First-principles data

1. O–Lu pair (neutral atoms, isolated), lowest potential curve found, separated-atom asymptote set to zero: scalar-relativistic LDA (remark: not checked against measurements) two-body interaction energy at 0.5 Å separation 827.4 eV, two-body interaction energy at 0.6 Å separation 449.9 eV, two-body interaction energy at 0.7 Å separation 247.1 eV, two-body interaction energy at 0.8 Å separation 136.3 eV, two-body interaction energy at 0.9 Å separation 74.96 eV, two-body interaction energy at 1 Å separation 40.63 eV
2. AlN (wurtzite), stress-free, uniform polarization reversal through the layered hexagonal structure: r²SCAN+rVV10 P$_{s}$ along c (ΔP/2) 135.0 μC cm⁻², mean anion shift relative to the cation sublattice 1.177 Å, mean effective charge of an anion over its switching displacement -2.97 e
3. bare W(110), reaction [C4H7O]* + Ru(EtCp)2 → EtCp* + [C4H7O]Ru(EtCp)* (Ru(EtCp)2 = bis(ethylcyclopentadienyl)ruthenium) at a full inhibitor layer of butanal (bound by butanal → C4H7O* + ½ H2; 4.0 per nm²), 1.48 nm² cell, gas at 10 Pa: transition-state theory on rev-vdW-DF2//r²SCAN+rVV10 (remark: not checked against measurements; from a constrained structure, not a true saddle; with estimated vibrations) log10 of the rate constant from the adsorbed state in s⁻¹ at 250 °C -39.6
4. wurtzite AlN with B on 8.33% of the cation sites, with the dopants filling adjacent basal planes in turn, stress-free, Al44B4N48 cell, single domain: r²SCAN (remark: the same calculation in r2SCAN+rVV10 missed its lab check) 33 component of the piezoelectric strain tensor d 4.8 pm/V, 31 component of the piezoelectric strain tensor d -1.9 pm/V, 15 component of the piezoelectric strain tensor d -1.7 pm/V, d33,f (clamped film, along c) 3.70 pm/V
5. HF-assisted hydrolysis of the Si–Cl bond in SiH$_{3}$-Cl in aqueous solution, with 3 extra explicit water molecules and 1 M etchant, via an associative route: r²SCAN-D4/SMD//B3LYP-D4 (remark: this method missed its lab check; the change with temperature is unreliable) lg(k/s⁻¹) per bond from Eyring theory at 80 °C and c(etchant) = 1 mol/L 7.7
6. single Ag adatom on free-standing pristine monolayer 1H-WSe$_{2}$ under 6% biaxial tensile strain: r²SCAN+rVV10 (remark: not checked against measurements) E$_{b}$ for penetration through the sheet, from the landing site 1.74 eV
7. O-deficient site (V_O) with added F close to the a-HfO$_{2}$/a-In$_{3}$GaZn$_{2}$O$_{8}$ interface, 0.1 Å from interface 1 on the amorphous HfO$_{2}$ side: r²SCAN (remark: one site in one model; shallow levels aren't counted) charge state stable throughout the band gap of amorphous In$_{3}$GaZn$_{2}$O$_{8}$ 1 e
8. gaseous CrO2, name: chromium dioxide: r²SCAN-D4//ωB97X-D3(BJ) (remark: not checked against measurements; the double hybrid and the other functionals disagree) first vertical ionization energy 10.01 eV
9. amorphous In-Zn oxide (In:Zn = 1:2), In atom (neighbours O at 2.10, 2.11, 2.11, 2.12 and 2.20 Å; nearest metal Zn at 3.00 Å; 5.31 Å from the defect) at an O vacancy holding one H (charge 0; as H on metal; the missing O was bonded to 3 Zn; nearest metals Zn at 1.6 Å, Zn at 1.7 Å, Zn at 2.8 Å, Zn at 3.1 Å and In at 3.2 Å): HSE06 on r²SCAN geometries (remark: not checked against measurements; a learned potential made the glass; this method's Ga and In couplings were 30 to 70% too small in two measured radicals; the isotropic part lacks core polarization; this form is never the stable one in HSE06) isotropic hyperfine interaction with the indium-115 nucleus 42.6 MHz, A$_{min}$(¹¹⁵In) (hyperfine principal value of smallest magnitude) 41.5 MHz, principal hyperfine parameter A$_{ii}$ of ¹¹⁵In (second largest in magnitude) 42.0 MHz, A$_{max}$(¹¹⁵In) (hyperfine principal value of largest magnitude) 44.2 MHz
10. (111)/(110) interphase boundary between fcc iridium and Os$_{2}$Al$_{3}$-structure Ru$_{2}$Al$_{3}$, listed bottom to top, common cell with 15:3 surface unit cells, peak strain 2.1%, successive crystals' close-packed directions rotated 25°: PBEsol + spin-orbit coupling + Landauer transport (remark: the same calculation in r2SCAN missed its lab check on sharp joins of pure metals; an idealized interface) ASR (area-specific resistance) 2.01 fΩ m², average electron reflection coefficient, incident from the bottom Ir 83.3 %, mean R for electrons entering the interface from the upper Ru$_{2}$Al$_{3}$ 39.8 %, Landauer conductance per unit cross-sectional area 0.3065 ×10¹⁵ S/m²
11. single Au atom adsorbed on a suspended 2H-WS$_{2}$ monolayer: HSE (remark: a charge is only barely stable) equilibrium charge state at midgap 0.00 e, most positive stable charge state 1 e, minimum stable defect charge q$_{min}$ -1 e
12. cuprite red copper oxide, Cd at the Cu position: HSE distance between Cd and its nearest neighbor O in the +1 charge state 2.07 Å, magnitude of the Cd displacement from its lattice site for defect charge +1 0.01 Å, distance between Cd and its nearest neighbor O in the 0 charge state 2.20 Å, magnitude of the Cd displacement from its lattice site for defect charge 0 0.44 Å, distance between Cd and its nearest neighbor O in the -1 charge state 2.28 Å, magnitude of the Cd displacement from its lattice site for defect charge -1 0.23 Å
13. alpha-quartz SiO2 (P3221), vacancy of O next to a vacancy of O, in its lowest form at each charge: HSE (remark: the supercell may bias an open shell's anisotropy; not checked against measurements) algebraically smallest eigenvalue of P$_{ij}$, the elastic dipole tensor, in the -1 charge state with E$_{F}$ at the valence-band edge (positive if the crystal expands) -6.0 eV, P$_{2}$ (principal elastic dipole components ordered P$_{1}$ ≤ P$_{2}$ ≤ P$_{3}$, positive = expansive), q = -1, E$_{F}$ = E$_{VBM}$ -2.0 eV, largest principal value of the elastic dipole tensor in charge state -1 with the Fermi level at the VBM (positive for lattice expansion) 0.1 eV
14. scission of surface-bound Mo(CO)4 into surface-bound Mo(CO)3 and CO on Mo(110): harmonic transition-state theory on rev-vdW-DF2 (remark: this method missed its lab check on barriers) log10(k$_{f}$/s⁻¹) at 200 °C 11.0, log10(k$_{f}$/s⁻¹) at 300 °C 11.4, log10(k$_{f}$/s⁻¹) at 400 °C 11.7, log10 k$_{b}$ (s⁻¹ per site, unit coverages) at 300 °C 8.3
15. NiAs-type scandium monotelluride, r2SCAN-optimized geometry: r²SCAN (remark: without dispersion, so weakly bound layers or chains may lie too far apart) average Fermi velocity 3.97 ×10⁵ m/s
16. amorphous HfO2 with 6.7 OH per nm², reaction O-H* + Hf(NEtMe)4 → O-Hf(NEtMe)3* + HNEtMe (Hf(NEtMe)4 = tetrakis(ethylmethylamido)hafnium) at a full inhibitor layer of trimethoxy(propyl)silane (bound by Si(nPr)(OMe)3 + H* → SiC5H13O2* + CH4O; 2.5 per nm²), less one molecule per cell,, 1.19 nm² cell: HSE06-D3(BJ)//r²SCAN+rVV10 (remark: not checked against measurements; one patch of a glass that a learned potential made) ΔE‡ relative to the separated reactants 0.37 eV, TS energy on the inhibited surface relative to that on the uninhibited surface, each at its best site 2.56 eV, reaction energy with the products still adsorbed, referenced to the separated reactants -0.73 eV, reaction energy between isolated reactants and isolated products -0.70 eV